Calculated properties

* Al2Pd [#229]: r²SCAN net magnetic moment 0.0 μB per atom